Nb3P (P42/n): calculated and measured properties

Density: measured: 7.875 g/cm³ (X-ray) | calculated: r²SCAN 7.82 g/cm³
Band gap: measured: 0 eV (Ti3P type (tP32), a metal, no gap) | calculated: r²SCAN 0.00 eV
Superconducting temperature: measured: 1.8 K (Ti3P type (tP32)) | calculated: PBEsol, by Allen and Dynes formula 2.1 K; PBEsol, by McMillan's formula 2 K; PBEsol 1.8 K